crystal & system & functional & remark & result \\
\hline
pristine TiN(100) & reaction [C6H6O3P]* + Ru(tmm)(CO)3 → [C6H6O3P]Ru(tmm)(CO)2* + CO (Ru(tmm)(CO)3 = tricarbonyl(trimethylenemethane)ruthenium) at a full inhibitor layer of phenylphosphonic acid (bound by PhPO3H2 → PC6H6O3* + ½ H2; 4.5 per nm²), simulation cell cross-section 1.78 nm² & r2SCAN+rVV10 & not checked against measurements; from a constrained structure, not a true saddle & transition-state energy referenced to the reactants at infinite separation 5.25 eV \\
amorphous SiO2 with 4.1 OH per nm² & reaction O-[C10H23Si]* + Hf(NMe2)4 → O-Hf(NMe2)3* + [C10H23Si]NMe2 (Hf(NMe2)4 = tetrakis(dimethylamido)hafnium) at a full inhibitor layer of (dimethylamino)dimethyl(octyl)silane (bound by SiMe2(nOct)(NMe2) + H* → SiC10H23* + C2H7N; 2.8 per nm²), less one molecule per cell,, 1.45 nm² cell, gas at 10 Pa & transition-state theory on HSE06-D3(BJ)//r2SCAN+rVV10 & not checked against measurements; a higher saddle may lie on the way; an unconfirmed saddle; one patch of a glass that a learned potential made; other bonds change too; the reference layer relaxed to a lower form; the separated products may be too high; the slab has a lower form; with estimated vibrations & lg(r$_{net}$ / s⁻¹) per site, competing pathways excluded, T = 150 °C -28.1; lg(r$_{net}$ / s⁻¹) per site, competing pathways excluded, T = 250 °C -24.0; lg(r$_{net}$ / s⁻¹) per site, competing pathways excluded, T = 350 °C -21.1 \\
wurtzite CoO(0001) with 5.7 bridging OH per nm² (a model of cobalt's native oxide) & reaction Ru(acac)2(CO)2 → Ru(acac)(CO)2* + acac* (Ru(acac)2(CO)2 = bis(acetylacetonato)dicarbonylruthenium), 1.40 nm² cell & r2SCAN+rVV10 & this method missed its lab check on barriers; a lower path may exist & transition-state energy referenced to the reactants at infinite separation 0.06 eV \\
amorphous HfO2 with 6.7 OH per nm² & reaction O-[C3H9Si]* + ZnEt2 → O-ZnEt* + [C3H9Si]Et (ZnEt2 = diethylzinc) at a full inhibitor layer of (dimethylamino)trimethylsilane (bound by SiMe3(NMe2) + H* → SiC3H9* + C2H7N; 2.5 per nm²), less one molecule per cell,, 1.19 nm² cell, gas at 10 Pa & transition-state theory on HSE06-D3(BJ)//r2SCAN+rVV10 & not checked against measurements; one patch of a glass that a learned potential made; with estimated vibrations & log k (base 10, k in s⁻¹) for the surface reaction from the adsorbed state at 250 °C -8.3 \\
bare W(110) surface & reaction SiMe2(tBu)(NMe2) → SiMe2(tBu)* + NMe2* (SiMe2(tBu)(NMe2) = (tert-butyl)(dimethylamino)dimethylsilane), surface cell area 1.13 nm², p = 10 Pa & transition-state theory on optB88-vdW//r2SCAN+rVV10 & r2SCAN+rVV10 missed its lab check on sticking probabilities; crowded by its periodic images; with estimated vibrations & lg(r$_{net}$ / s⁻¹) per site, competing pathways excluded, T = 150 °C -4.1; lg(r$_{net}$ / s⁻¹) per site, competing pathways excluded, T = 250 °C -4.0; lg(r$_{net}$ / s⁻¹) per site, competing pathways excluded, T = 350 °C -3.9; lg(r$_{net}$ / s⁻¹) per site, competing pathways excluded, T = 450 °C -3.9 \\
a-Si$_{3}$N$_{4}$ with an areal density of 4.3 per nm² for NH$_{2}$ and 4.3 per nm² for NH & reaction Mo(CO)6 → Mo(CO)5* + CO at a full inhibitor layer of octylphosphonic acid (bound by OctPO3H2 + NH2* → PC8H18O3* + NH3; 4.3 per nm²), simulation cell cross-section 1.16 nm² & optB88-vdW//r2SCAN+rVV10 & not checked against measurements; from a constrained structure, not a true saddle; its edge-sharing tetrahedra may be unusually reactive; one patch of a glass that a learned potential made; other bonds change too; the slab has a lower form & transition-state energy referenced to the reactants at infinite separation 8.27 eV; activation barrier relative to the adsorbed state 8.90 eV; increase in TS energy caused by the inhibitor, relative to the uninhibited surface, each at its best site 7.84 eV \\
bare Cu(111) surface & reaction [C2H4S2]H* + Ru(EtCp)2 → [C2H4S2]Ru(EtCp)* + EtCpH (Ru(EtCp)2 = bis(ethylcyclopentadienyl)ruthenium) at a full inhibitor layer of 1,2-ethanedithiol (bound by ethanedithiol → C2H5S2* + ½ H2; 6.1 per nm²), less one molecule per cell,, simulation cell cross-section 1.48 nm² & r2SCAN+rVV10 & not checked against measurements; a higher saddle may lie on the way; an unconfirmed saddle; the reference layer relaxed to a lower form & transition-state energy referenced to the reactants at infinite separation 0.62 eV; activation barrier relative to the adsorbed state 1.45 eV \\
bare Ru(0001) surface & reaction HfCl4 → HfCl3* + Cl* at a full inhibitor layer of 1,3-diisopropylimidazol-2-ylidene (bound by IiPr → C9H15N2* + ½ H2; 1.9 per nm²), surface cell area 1.57 nm², p = 10 Pa & transition-state theory on r2SCAN+rVV10 & not checked against measurements; an unconfirmed saddle; the inhibitors move aside, over an unknown barrier; with estimated vibrations & lg(r$_{net}$ / s⁻¹) per site, competing pathways excluded, T = 150 °C -9.5; lg(r$_{net}$ / s⁻¹) per site, competing pathways excluded, T = 250 °C -7.8; lg(r$_{net}$ / s⁻¹) per site, competing pathways excluded, T = 350 °C -6.8 \\
disordered RuO$_{2}$ layer on Ru(0001), with 3.8 OH per nm² (a model of ruthenium's native oxide) & reaction O-H* + Ru(tmm)(CO)3 → O-Ru(CO)3(tmm·H)* (Ru(tmm)(CO)3 = tricarbonyl(trimethylenemethane)ruthenium) at a full inhibitor layer of pyridine (bound by pyridine → pyridine*; 1.9 per nm²), less one molecule per cell,, surface cell area 1.57 nm², p = 10 Pa & transition-state theory on r2SCAN+rVV10 & not checked against measurements; from a constrained structure, not a true saddle; its electronic state is in doubt; one patch of a glass that a learned potential made; other bonds change too; the product can fall back, so it assumes a further step that takes 1 s; the true top may be higher; with estimated vibrations & lg(r$_{net}$ / s⁻¹) per site, competing pathways excluded, T = 150 °C -2.4; lg(r$_{net}$ / s⁻¹) per site, competing pathways excluded, T = 250 °C -3.6; lg(r$_{net}$ / s⁻¹) per site, competing pathways excluded, T = 350 °C -5.2 \\